Simulation summary

With r²SCAN+rVV10, we obtain for Pt$_{\mathrm{In}}$ in ordered In$_{0.75}$Al$_{0.25}$As in P$\bar{4}$3m, cubic (an ordered alloy) (remark: this charge state isn't settled) a distance between Pt and its nearest neighbor As in the +1 charge state of 2.43 Å, a displacement of Pt from the lattice site in charge state +1 of 0.09 Å, a distance between Pt and its nearest neighbor As in the -1 charge state of 2.45 Å and a displacement of Pt from the lattice site in charge state -1 of 0.00 Å.

With r²SCAN with half a core hole, we obtain for an O atom (neighbours Ga at 1.88 Å (which has 5 O), Ga at 1.96 Å (5 O), In at 2.19 Å (6 O), In at 2.33 Å (6 O)) in amorphous In-Ga oxide (In:Ga = 1:5) (defect-free, quenched sample 4, 1 eV broadening, energy scale calibrated to ZnO's measured peak) (remark: such values missed their lab check; a learned potential made the glass) an onset energy of the oxygen K-edge NEXAFS spectrum at the 0.25 Mb level of 532.76 eV, an absorption-weighted mean photon energy ⟨E⟩ at the O K edge from 528 to 548 eV of 539.25 eV, an energy position of peak 1 of 4 in the O K-edge X-ray absorption near-edge structure of 534.4 eV, a hν at the 2nd of 4 O K-edge absorption maxima of 537.1 eV, an energy position of peak 3 of 4 in the O K-edge absorption spectrum of 539.2 eV and an oxygen K-edge absorption peak energy (4th of 4 peaks) of 541.2 eV.

With DFT (r2SCAN), we obtain for a free-standing 0.67 nm thick (100) film of NbP in I41md (4 atomic layers, with 2.6 H atoms/nm² adsorbed in an ordered layer on the top face) a geometry-optimised interlayer separation (layers 1 and 2 from the top) of 1.555 Å, a geometry-optimised interlayer separation (layers 2 and 3 from the top) of 1.742 Å and a geometry-optimised interlayer separation (layers 3 and 4 from the top) of 1.552 Å.

With harmonic transition-state theory on RPBE//rev-vdW-DF2, we obtain for the reaction Ni(iPr-dad)* → Ni* + iPr-dad* on Ni/Si-terminated NiSi(111) (iPr-dad: 1,4-diisopropyl-1,4-diazabutadiene) (remark: the saddle has no imaginary mode on a rigid slab) a log10 of the forward rate constant in s⁻¹ at 200 °C of 1.4, a log10 of the forward rate constant in s⁻¹ at 300 °C of 3.3 and a log10 of the forward rate constant in s⁻¹ at 400 °C of 4.6.

With rev-vdW-DF2//r²SCAN+rVV10, we obtain for the reaction O-H* + ZnMe2 → O-ZnMe* + CH4 (first ligand exchange) on α-cristobalite SiO$_{2}$(101) at a hydroxyl coverage of 4.9 nm⁻² (one OH per silanol Si) (1.63 nm² cell) (remark: not checked against measurements) an energy change on reactant adsorption (adsorbed minus separated) of -0.39 eV, an overall reaction energy ΔE (isolated reactants → isolated products) of -1.17 eV, a reaction energy ΔE$_{r}$ before product desorption, referenced to the separated reactants of -1.28 eV and a volatile by-product desorption energy of 0.11 eV.

With optB86b-vdW, we obtain for the SnSSe/ZrS$_{2}$ heterobilayer (SnSSe on top, ordered Se-Sn-S from the bottom) under interlayer sliding from AbC AbC to AbC BcA stacking (sites lettered from the bottom, anions in capitals, strained to a common lattice) (remark: not checked against measurements; sensitive to the choice of valence shells) an interlayer binding energy in AbC AbC stacking of 21.20 meV/Å^2, a barrier to interlayer sliding from the AbC AbC stacking order of 21.74 meV per unit cell, a ΔE$_{b}$/A for sliding out of AbC AbC stacking of 1.834 meV/Å^2, a sliding barrier relative to AbC BcA stacking of 5.05 meV per unit cell and a max. interlayer shear stress τ$_{max}$ leaving AbC AbC stacking order of 354 MPa.

Calculations on a Si dangling bond (backed by two Si and one O) with added H near the interface of SiO2 on Si(001) under 1.5% biaxial tension (0.8 Å into the Si from interface 2) with HISS (remark: one site in one model; shallow levels aren't counted; a lower structure may be missing) yield a q for all E$_{F}$ within the Si band gap of 0.00 e.

Calculations on intergranular diffusion of Ar along the Σ5 (310)[001] symmetrical tilt boundary in fcc Rh with RPBE (remark: the same calculation in r2SCAN missed its lab check) yield an energy of substitutional Ar relative to the lowest-energy Ar configuration there of 0.15 eV, an energy difference between the substitutional Ar–vacancy pair on Rh sites and the most stable state of Ar there of 0.00 eV and a relative energy of the Ar interstitial or interstitialcy, referenced to the most stable Ar state there of 0.95 eV.

With PBEsol ΔSCF on r²SCAN+rVV10 geometries, we obtain for a surface Cu atom (bonded to 9 Cu, and to W of the adsorbate; level with the adsorbate-free surface's top heavy atom; one of 2 alike) beside the adsorbed product of the step W(CO)6 → W(CO)5* + CO* on clean Cu(111) (coverage 1.14 per nm²) (remark: its lab check passed, but had no case like this; the product may have lower forms) a BE(Cu 2p3/2) relative to the Fermi edge with single-line experimental calibration of 932.75 eV and a Cu 2p3/2 relative binding energy (substrate line set to zero) of -0.06 eV.

With PBEsol on HSE06 geometries, we obtain for Si$_{\mathrm{N}}$–C$_{\mathrm{N}}$ in beta-Si$_{3}$N$_{4}$ (charge -1, spin 1/2, on the N site with 3 Si at a mean 1.73 Å and the N site with 3 Si at a mean 1.73 Å, about C1 symmetry, nucleus: Si with 4 N at 1.69 to 1.74 Å, 3.05 Å from the atom with the most spin) (remark: this charge is never the stable one; the isotropic part lacks core polarization) a Si-29 contact hyperfine constant of -54.8 MHz and an A$_{dip}$(²⁹Si) (A∥ = A$_{iso}$ + 2A_dip) of -1.99 MHz.

Calculations on an O atom (bonded to 2 Ga and 2 Zn; 2.54 Å from the defect) at an O vacancy holding one H (charge -1; as H on metal; the missing O was bonded to 2 Ga and 1 Zn; nearest metals Ga at 1.4 Å, Zn at 1.8 Å, Ga at 2.2 Å, Ga at 3.1 Å and Ga at 3.2 Å) in gallium zinc oxide (amorphous, 2 Ga per 1 Zn) with DFT (r2SCAN) (remark: not checked against measurements; a learned potential made the glass; metals trap two of the electrons; without the cell's charged background, about 0.2 eV higher per unit of positive charge; with the core hole its sign may differ) yield a ΔE$_{B}$(O 1s, initial state) with respect to the pristine-film O average of 0.86 eV and an initial-state contribution to the O 1s binding energy shift, referenced to the same atom with no defect present of 0.23 eV.

Calculations on CH$_{2}$ adsorbed on Ru(0001) precovered with 0.6 cymene per nm² (1.59 nm² cell, cymene: p-cymene) with optB88-vdW//rev-vdW-DF2 (remark: the same calculation in rev-vdW-DF2 missed its lab check on clean surfaces; the clean surface's cell may differ in width) yield an adsorption energy penalty vs. the clean surface (positive = weaker binding) of 0.05 eV.

Calculations on La on Hf's site next to interstitial H in HfZrO4 in Pc (polar orthorhombic phase, Hf and Zr in alternate (001) planes, charge -1, spin 1/2, about C1 symmetry, nucleus: Zr with 7 O at 2.07 to 2.30 Å, with the most spin) with DD-PBE0 on HSE06 geometries (remark: this charge is never the stable one) yield a Voronoi spin population of the atom of 0.307 electrons.

Calculations on a Zn atom (bonded to 3 O; to 4 O without the defect; 2.20 Å from the defect) at an O vacancy (charge 0; the missing O was bonded to 1 Ga and 2 Zn; nearest metals Zn at 1.3 Å, Ga at 1.6 Å, Zn at 2.2 Å, Zn at 3.4 Å and Ga at 3.4 Å) in gallium zinc oxide (amorphous, 1 Ga per 2 Zn) with DFT (r2SCAN) (remark: not checked against measurements; a learned potential made the glass; with the core hole its sign may differ) yield a ΔE$_{B}$(Zn 1s, initial state) with respect to the pristine-film Zn average of 0.99 eV and an initial-state contribution to the Zn 1s binding energy shift, referenced to the same atom with no defect present of 1.04 eV.

Calculations on a Zn atom (bonded to 4 O; 2.52 Å from the defect) at interstitial H (charge -1; as a hydroxyl; nearest metals Zn at 2.5 Å, Ga at 2.5 Å, Zn at 2.6 Å, Ga at 2.7 Å and Zn at 2.8 Å) in a-InGaZnO (In:Ga:Zn = 1:1:2) with LAK on r²SCAN geometries (remark: such values missed their lab check; a learned potential made the glass; metals trap two of the electrons, and in HSE06 such forms are almost never as stable as charge +1; includes a lasting rearrangement of the glass) yield a zinc-67 quadrupolar coupling C_Q of 12.3 MHz.

With ωB97M-V//ωB97X-D3(BJ), we obtain for the gas-phase dissociative ionization e⁻ + YCp2Br → YCp2 + Br⁺ + 2 e⁻ (remark: not checked against measurements) a 0 K thermochemical threshold energy of 16.63 eV.

Calculations on substitutional H on the Ti site 1.3 Å below the Si-terminated C49-TiSi$_{2}$(021) surface (axes a < c < b, H sits at the side of the vacancy, whose formation is included) with BEEF-vdW on rescaled rev-vdW-DF2 geometries (remark: the same calculation in rev-vdW-DF2 missed its lab check on pure metals; the real surface would probably be partly covered by its own adatoms; metastable, as the impurity lies lower away from the site) yield a substitutional formation energy of H on the Ti site relative to ½ H$_{2}$(g) and bulk Ti of 3.05 eV and a ΔE$_{seg}$ (this site minus the equivalent site at 4.5 Å depth) of -0.88 eV.

Calculations on the exchange reaction WF$_{6}$(g) + GeH$_{4}$(g) → WHF$_{5}$(g) + GeH$_{3}$F(g) with CCSD(T)//ωB97X-D3(BJ) (remark: not checked against measurements) yield a Δ$_{r}$H(298 K) of 116.3 kJ mol⁻¹.

Calculations on the etch step (*Ge)(*Si)(*SiH)GeF + HF(g) + H2O(g) → (*Ge)(*SiH)GeF2 + *SiH + H2O(g) (HF breaking the Ge-Si back bond, with H2O as the proton's relay) on hydrogen-passivated Si$_{0.5}$Ge$_{0.5}$(100)-2×1 surface with a single H bonded to every dimer atom (at the Ge that starts bonded to F at 1.77, Si at 2.40, Si at 2.47 and Ge at 2.44 Å, whose 2.40 Å bond breaks, 1.22 nm² cell) with HSE06-D3(BJ)//r²SCAN+rVV10 with a ωB97M-V cluster correction (remark: r2SCAN+rVV10 missed its lab check on barriers; one random arrangement of the alloy) yield an E(TS) − E(adsorbed reactants) of 2.04 eV, a transition state energy E$_{TS}$ referenced to the free reactants of 1.09 eV and a reverse barrier from the adsorbed products of 1.61 eV.

With LAK ΔSCF on r²SCAN geometries, we obtain for an O atom (neighbours Ga at 1.83 Å (which has 4 O), Zn at 1.89 Å (5 O), In at 2.16 Å (5 O); 2.97 Å from the defect) at an O vacancy (charge 0; the missing O was bonded to 2 In and 1 Ga; nearest metals Ga at 1.5 Å, In at 2.4 Å, In at 2.5 Å, Zn at 2.9 Å and Ga at 2.9 Å) in amorphous In-Ga-Zn oxide (In:Ga:Zn = 2:3:1) (remark: not checked against measurements; a learned potential made the glass) a core-electron binding energy shift ΔCEBE of O 1s from the O mean in the defect-free film of -0.75 eV.

With LAK on r²SCAN geometries, we obtain for an O atom (bonded to 3 In; 2.91 Å from the defect) at an O vacancy holding one H (charge +1; as H on metal; the missing O was bonded to 4 In; nearest metals In at 2.1 Å, In at 2.2 Å, In at 2.3 Å, In at 2.8 Å and In at 3.8 Å) in a-InGaZnO (In:Ga:Zn = 4:1:1) (remark: such values missed their lab check; a learned potential made the glass) a ¹⁷O quadrupole coupling constant (C_Q) of 4.42 MHz.

With DFT (r2SCAN), we obtain for a Ga atom (bonded to 4 O; 3.65 Å from the defect) at an O vacancy (charge 0; the missing O was bonded to 2 Ga and 1 Zn; nearest metals Ga at 1.2 Å, Ga at 1.6 Å, Zn at 2.5 Å, Ga at 3.1 Å and Ga at 3.3 Å) in gallium zinc oxide (amorphous, 5 Ga per 1 Zn) (remark: not checked against measurements; a learned potential made the glass; with the core hole its sign may differ) a ΔE$_{B}$(Ga 1s, initial state) with respect to the pristine-film Ga average of -0.36 eV and an initial-state contribution to the Ga 1s binding energy shift, referenced to the same atom with no defect present of -0.07 eV.

Calculations on an In atom (bonded to 5 O; 3.41 Å from the defect) at interstitial H (charge -1; as H on metal; nearest metals In at 1.8 Å, In at 1.9 Å, Ga at 2.8 Å, In at 3.1 Å and In at 3.4 Å) in amorphous In-Ga oxide (In:Ga = 3:1) with DFT (r2SCAN) (remark: not checked against measurements; a learned potential made the glass; usually not the lowest form at this charge; without the cell's charged background, about 0.2 eV higher per unit of positive charge; with the core hole its sign may differ) yield a ΔE$_{B}$(In 1s, initial state) with respect to the pristine-film In average of 0.48 eV and an initial-state contribution to the In 1s binding energy shift, referenced to the same atom with no defect present of -0.21 eV.

With CCSD(T)//ωB97X-D3(BJ), we obtain for the gas-phase dissociative electron attachment e⁻ + ZrF4(OH2) → ZrF3(OH2)⁻ + F (remark: not checked against measurements) a 0 K thermochemical threshold energy of 5.96 eV.

Calculations on Pd$_{\mathrm{i}}$ in tetragonal perovskite BaTiO$_{3}$ with r²SCAN with HSE06 band edges (remark: the perfect host is probably unstable at 0 K; a lower state may be missing; a further charge may be stable) yield a highest stable charge state of 4 e and a lower limit of the stable charge states of 0.00 e.

With HSEsol, we obtain for B on Si's site next to O on N's site in Si2N2O in Cmc21 (in its lowest form at each charge) (remark: the pair may not be bound; not checked against measurements) a lowest eigenvalue of the elastic dipole tensor in charge state -2, with the Fermi level at the VBM (positive for lattice expansion) of -13.4 eV, an intermediate principal double-force moment of the defect (elastic dipole, positive = expansive), charge -2, Fermi level at the top of the valence band of 4.4 eV and a most positive principal value of the elastic dipole tensor for charge state -2, Fermi level pinned at the VBM (positive for an expansive defect) of 13.3 eV.

With DFT (r2SCAN), we obtain for GaSb in F-43m (under a constant hydrostatic tension of 2 GPa, in tension along [100], other stresses relaxed, stress and strain counted from the hydrostatic state) a volume strain ε$_{V}$ in tension at ε = 1% of 0.5 %, a volume strain ε$_{V}$ in tension at ε = 2.5% of 1.2 %, a volume strain ε$_{V}$ in tension at ε = 5% of 2.6 %, a volume strain ε$_{V}$ in tension at ε = 7.5% of 4.1 %, a volume strain ε$_{V}$ in tension at ε = 10% of 5.6 % and a volume strain ε$_{V}$ in tension at ε = 12.5% of 7.4 %.

With DFT (LDA), we obtain for a coherent, periodic (111) multilayer of perovskite-phase BaTiO$_{3}$ and CaTiO$_{3}$ (1 and 1 cation planes in turn, stress-free, space group R3, pseudocubic axes a ≤ b ≤ c) (remark: not checked against measurements; the cell is polar, so this may be a frozen ferroelectric's response) a polarization estimated from nominal ionic charges of 29.4 μC/cm2.

With DFT (r2SCAN), we obtain for the H interstitial at the SiO$_{2}$/Si$_{0.75}$Ge$_{0.25}$(110) interface (Si$_{0.75}$Ge$_{0.25}$ strained to Si) (1.3 Å into the amorphous SiO2 from interface 1, bonded to 1 O at charge +1, bonded to 1 Si at charge -1) (remark: one site in one model; its rebonding leaves an atom further out short of a bond; the same calculation in HSE06 missed its lab check) a (+1/-1) charge transition level above the VBM of Si$_{0.75}$Ge$_{0.25}$ of 0.14 eV.

Calculations on O migration by the interstitial mechanism in NiSi2 in Fm-3m (under 1 bar each of H2O and H2, as if the solution stayed dilute and no compound formed) with PBEsol + harmonic transition-state theory on rescaled r²SCAN geometries and vibrations (remark: not checked against measurements) yield a log₁₀ of the permeability Φ (atoms m⁻¹ s⁻¹) at 100 °C of -9.0, a log₁₀ of the permeability Φ (atoms m⁻¹ s⁻¹) at 400 °C of 4.3 and a log₁₀ of the permeability Φ (atoms m⁻¹ s⁻¹) at 800 °C of 10.6.

With r²SCAN+rVV10, we obtain for a top Cu atom (originally bonded to 4 Cl) carrying 1 PF3 on CuCl$_{2}$(001) facet (1.67 nm² cell) (remark: a lower magnetic state may exist; a state may be metastable) a Bader charge on Cu of 0.91 e, a total net charge on the ligands (Bader) of 0.21 e, a displacement of the Cu atom toward the vacuum of 1.38 Å, a bond length from the Cu atom to its nearest bonded surface atom of 2.29 Å and a residual coordination number of the Cu atom to the surface of 4.

Calculations on Cl-substituted GaN (P63mc, N-site dopant fraction 2.78%, dopant concentration 1.2×10²¹ cm⁻³) (periodic array of neutral dopants, at the undoped r2SCAN lattice, no spin-orbit coupling) with HSE06 on r²SCAN geometries (remark: not checked against measurements) yield a Fermi velocity relative to that of the undoped band, corrected for supercell zone folding of 0.97, a spectral weight of the band crossing E$_{F}$ after unfolding of 77 %, a projection of the band onto Cl atoms at the Fermi surface of 0.7 % and a replaced-atom character of the undoped band at the Fermi surface of 1.8 %.